DFT results

| crystal | case | theory | remark | result |
|---|---|---|---|---|
| an isolated pair of neutral P and W atoms | lowest electronic state found, relative to the separate atoms | scalar-relativistic CCSD(T) | not checked against measurements; lacks spin-orbit coupling, which matters here | potential energy of interaction with the atoms 1.6 Å apart 4.215 eV; potential energy of interaction with the atoms 1.8 Å apart -1.787 eV; potential energy of interaction with the atoms 2 Å apart -3.716 eV |
| an isolated pair of neutral O and Pb atoms | lowest electronic state found, relative to the separate atoms | scalar-relativistic r²SCAN | not checked against measurements; lacks spin-orbit coupling, which matters here | potential energy of interaction with the atoms 1.5 Å apart 0.781 eV; potential energy of interaction with the atoms 1.6 Å apart -2.285 eV; potential energy of interaction with the atoms 1.8 Å apart -4.783 eV |
| isolated neutral N–Ta diatomic system | lowest-lying state found, measured from the free-atom dissociation limit | scalar-relativistic ωB97M-V | not checked against measurements | potential energy of interaction with the atoms 0.5 Å apart 762.1 eV; potential energy of interaction with the atoms 0.6 Å apart 419.9 eV; potential energy of interaction with the atoms 0.7 Å apart 235.6 eV |
| isolated neutral Na–Ag diatomic system | lowest-lying state found, measured from the free-atom dissociation limit | scalar-relativistic Hartree-Fock | not checked against measurements | potential energy of interaction with the atoms 1.8 Å apart 3.237 eV; potential energy of interaction with the atoms 2 Å apart 1.345 eV; potential energy of interaction with the atoms 2.2 Å apart 0.403 eV |